Simulation summary

molybdenum monophosphide [P-6m2], solute Nb atoms, chemical-potential range limited by precipitation of the pure elements or by vacancies forming spontaneously, without other compounds as competing phases; optB86b-vdW on r²SCAN geometries (remark: not checked against measurements); equilibrium E_a for interstitial diffusion from the ground-state site, Mo-rich 8.48 eV; equilibrium E_a for interstitial diffusion from the ground-state site, P-rich 9.85 eV
dissociation of MoOCl4* into MoOCl3* and Cl* on the Si-terminated (112) surface of tetragonal MoSi2 precovered with 16.9 Si/nm², surface cell area 1.24 nm²; harmonic transition-state theory on optB88-vdW//rev-vdW-DF2 (remark: the same calculation in rev-vdW-DF2 missed its lab check on clean surfaces' barriers; the surface itself rearranges; the layer rearranges into a lower form than its reference; the layer has a lower arrangement that the search missed; the barrier may be too high, as the path starts above the reactants' lowest state; the saddle has no imaginary mode on a rigid slab; counts from the reactant's rearranged layer; the saddle is mainly another motion than the bond's breaking; may be too fast, as any rise to the separated fragments isn't counted); log10 k_fwd (s⁻¹) at 200 °C 10.8; log10 k_fwd (s⁻¹) at 300 °C 11.3; log10 k_fwd (s⁻¹) at 400 °C 11.6
zinc blende boron monoarsenide, Ti replacing B, charge state -1, 2 unpaired electrons, off-site Ti resembling a vacancy-interstitial pair, free-carrier scattering neglected, defect concentration 1 × 10²⁰ cm⁻³; PBEsol (partly with r²SCAN force constants) + T-matrix and Boltzmann transport (remark: the same calculation in r2SCAN missed its lab check on dopants that give free carriers; leaves out scattering by the defect's spin or reorientation; from a small supercell, whose images affect the defect strongly; sensitive to a small gap between the defect's levels); lattice thermal conductivity at 300 K with a boundary scattering length of 20 nm 13.1 W/(m K); lattice thermal conductivity at 300 K with a boundary scattering length of 100 nm 24.6 W/(m K); lattice thermal conductivity at 300 K with a boundary scattering length of 1000 nm 39.5 W/(m K)
Al(MeC(NMe)2)Cl2 adsorbed on Al-terminated NiAl(100), Me-amd: N,N'-dimethylacetamidinate; rev-vdW-DF2; shortest aluminum-aluminum bond from adsorbate to surface 2.54 Å; shortest interfacial N–Al bond, adsorbate N to surface Al 2.00 Å; shortest interfacial C–Al bond, adsorbate C to surface Al 2.13 Å; shortest interfacial Cl–Al bond, adsorbate Cl to surface Al 2.34 Å; d_Al–N of the adsorbed species 2.01 Å; length of the longest C-N bond within the adsorbed species 1.55 Å
low-density amorphous InGaZnO4 (4.75 g/cm³), O atom (neighbours Zn at 1.89 Å (which has 4 O), Zn at 1.99 Å (4 O), Zn at 2.01 Å (4 O), In at 2.21 Å (5 O); 3.47 Å from the defect) at an O vacancy holding one H (charge 0; as H on metal; the missing O was bonded to 3 In; nearest metals In at 1.8 Å, In at 2.0 Å, In at 2.2 Å, Zn at 3.1 Å and Zn at 3.3 Å); HSE06 on r²SCAN geometries (remark: a learned potential made the glass; it may ionize in a larger cell; this form is never the stable one in HSE06); s-orbital spin population in the atom's PAW sphere 0.004 electrons; p component of the local spin magnetization in the PAW sphere 0.032 electrons
C-site O near the boundary between SiO2 and polar-face 4H-SiC, interface 2: SiO2 on the (000-1) C-polar face of 4H-SiC, site 6.2 Å into the 4H-SiC, 4 Si neighbours; HISS (remark: one site in one model; the same calculation in HSE06 missed its lab check); position of the +2/+1 charge transition level relative to the valence-band maximum of 4H-SiC 2.39 eV; position of the +1/0 charge transition level relative to the valence-band maximum of 4H-SiC 2.78 eV
gas-phase protolysis Co(acac)2 + CH3CH(CH3)OH → Co(CH3CH(CH3)O)(acac) + Hacac, Hacac: acetylacetone (enol), acac: acetylacetonate; collision-limit rate theory on PBE0-D3(BJ)//ωB97X-D3(BJ) (remark: the same calculation in ωB97M-V missed its lab check on rates; no saddle was found, and the real rate may be far lower); base-10 logarithm of an upper limit to the limiting high-pressure rate constant k_∞ in cm³ molecule⁻¹ s⁻¹ at 100 °C -23.8; base-10 logarithm of an upper limit to the limiting high-pressure rate constant k_∞ in cm³ molecule⁻¹ s⁻¹ at 200 °C -20.4; base-10 logarithm of an upper limit to the limiting high-pressure rate constant k_∞ in cm³ molecule⁻¹ s⁻¹ at 300 °C -18.2; base-10 logarithm of an upper limit to the limiting high-pressure rate constant k_∞ in cm³ molecule⁻¹ s⁻¹ at 400 °C -16.7
reaction Ir(acac)(CO)2* → Ir(CH3C(O)CC(CH3)O)(CO)2* + H* on Ir(211) precovered with 5.5 H per nm², 1.82 nm² cell, acac: acetylacetonate; optB88-vdW//rev-vdW-DF2 (remark: the same calculation in rev-vdW-DF2 missed its lab check on clean surfaces' barriers; an adsorbed state may be short-lived; the barrier may be far too high, as the path may not begin at the reactant's lowest pose); transition-state energy relative to the adsorbed reactant 0.76 eV
fluorinated monoclinic HfO2(-111), with 18.3 F per nm², N atom (bonded to 2 C and Sn, and to Hf of the surface; one of 2 alike) of intact adsorbed Sn(NMe2)4, coverage 0.76 per nm²; HSE06 ΔSCF on r²SCAN+rVV10 geometries (remark: its lab check passed, but had no case like this; the surface is metastable, as it has a lower form; a bond of the surface opens); E_B(N 1s) (adsorbate-free surface E_vac = 0, calibrated to one experimental line) 406.23 eV
amorphous In-Zn-O with In:Zn = 1:5, O atom (bonded to 4 Zn; 2.96 Å from the defect) at an O vacancy with one H 3.5 Å away (charge -1; as H on metal; the missing O was bonded to 1 In and 3 Zn; the metals nearest to the vacant site are In at 1.6 Å, Zn at 1.9 Å, Zn at 2.6 Å, Zn at 2.6 Å and Zn at 3.0 Å); DFT-r2SCAN (remark: not checked against measurements; a learned potential made the glass; metals trap two of the electrons, and in HSE06 such forms are almost never as stable as charge +1; includes a lasting rearrangement of the glass; without the cell's charged background, about 0.2 eV higher per unit of positive charge; with the core hole its sign may differ); initial-state O 1s core-level binding energy shift relative to the O average in the defect-free film 0.41 eV; initial-state O 1s core-level shift (CLS) from the same atom's binding energy in the pristine structure 0.33 eV
individual gold adatom on the surface of monolayer 1T-HfS2; transition-state theory on r²SCAN+rVV10 (remark: this method missed its lab check on barriers; may depend on the cell and k-mesh; only a scale, as the barrier is under 3 kT); surface-diffusion hop rate per path, lowest-barrier direction, 400 °C 2.5e+11 s⁻¹
GeTe [R3m], polar rhombohedral structure, in shear on (10-11) along [-12-10], other stresses relaxed; RPBE (remark: the same calculation in r2SCAN missed its lab check; the functionals may not fail in the same way); ideal shear strength τ_max (first peak of true stress vs. strain) 1.90 GPa
gaseous MoCp2H, name: bis(cyclopentadienyl)hydridomolybdenum; binary-encounter-Bethe (BEB) theory on G0W0 levels//ωB97X-D3(BJ) (remark: not checked against measurements); peak total electron-impact ionisation cross-section 32.4 Å²; incident electron energy at maximum ionization cross section 68 eV
zirconium(IV) carbide [Fm-3m], vacancy-assisted Mn migration, C-site substitutional–vacancy pair, vacancy also on the C site; PBEsol on r²SCAN geometries (remark: the same calculation in r2SCAN missed its lab check; a lower path may be missing); activation energy of diffusion at a fixed vacancy concentration 1.50 eV
tetragonal rutile tin(IV) oxide, In replacing Sn neighboring Ga replacing Sn, Q = -1, S = 1/2, point group ~Cs; DFT-HSE06; net spin magnetization summed over all Ga sites -0.01 electrons; net spin magnetization summed over all In sites 0.00 electrons; net spin magnetization summed over all O sites 1.02 electrons; net spin magnetization summed over all Sn sites -0.01 electrons
amorphous In-Ga oxide (In:Ga = 1:5), O atom (bonded to 1 In and 2 Ga; 3.64 Å from the defect) (the lower in coupling of 2 such) at interstitial H (charge -1; as a hydroxyl; nearest metals Ga at 2.2 Å, In at 2.6 Å, Ga at 2.8 Å, Ga at 2.8 Å and Ga at 3.1 Å); HSE06 on r²SCAN geometries (remark: such values missed their lab check; a learned potential made the glass; metals trap two of the electrons, and in HSE06 such forms are almost never as stable as charge +1; includes a lasting rearrangement of the glass); ¹⁷O quadrupole coupling C_Q (eQV_zz/h) 3.94 MHz